Computed values

tetragonal GaAl4P5 [I-4m2, #119], lattice parameters set to GaAl4As5 values by HSE (remark: doubtful: the result may have an error that comes from the set-up or the analysis) → Hill-averaged Young's modulus 115.7 GPa, C13 38.30 GPa, C33 119.7 GPa